First-principles data

1. PdPt4Ag4 in I4/mmm: r2SCAN meta-GGA cell volume per atom 16.0 Å³ per atom
2. Y8Ge3PSe3 in No. 166: r²SCAN+rVV10 ratio of absorption cross-section to particle volume for a small sphere suspended in water at wavelengths of 400 to 700 nm 16 μm²/μm³, ratio of absorption cross-section to particle volume for a small sphere suspended in water at wavelengths of 700 to 1350 nm 7.2 μm²/μm³
3. AuHf4N3 in P63/mmc: r2SCAN meta-GGA Au 5d orbital occupancy per atom 9.5, normalized first moment of the occupied Au 5d projected density of states about E_F -5.01 eV, Hf 5d orbital occupancy per atom 2.6, normalized first moment of the occupied Hf 5d projected density of states about E_F -3.91 eV, N 2p orbital occupancy per atom 4.1, normalized first moment of the occupied N 2p projected density of states about E_F -5.87 eV
4. BiSiTe3 in No. 148: HSE06 + SOC average electron effective mass 0.14 m0
5. Ta4C2SbP in P-6m2: r2SCAN meta-GGA interband contribution to ε_2 at 3 eV 15, interband contribution to ε_2 at 5 eV 13
6. C14H10N2O6V in No. 2: r²SCAN+rVV10 C 2p orbital occupancy per atom 2.5, occupied C 2p band center relative to the valence band maximum -5.72 eV, O 2p orbital occupancy per atom 4.7, occupied O 2p band center relative to the valence band maximum -4.56 eV
7. WMoPt3 in No. 12: r2SCAN meta-GGA ρλ along the worst axis 21.4 ×10⁻¹⁶ Ω m²
8. Y10RuAl3 in No. 194: r2SCAN meta-GGA average net Bader charge per Y atom 0.98 e, average net Bader charge per Ru atom -3.12 e, average net Bader charge per Al atom -1.94 e
9. BaScSn in No. 129: r2SCAN meta-GGA C11 70.7 GPa, C12 16.9 GPa, C13 18.9 GPa, C33 46.0 GPa, C44 14.7 GPa, C66 33.0 GPa
10. SrEuAu2P2 in P-3m1: HSE06 hybrid DFT computed E_g 0.00 eV
11. MnScWO6 in No. 102: r²SCAN+U formation energy from the elements -2.63 eV atom⁻¹
12. EuMgRuH6 in No. 216: r2SCAN meta-GGA hull distance 39 meV/atom, atomization energy per atom 3.19 eV atom⁻¹, mass density 5.32 g cm⁻³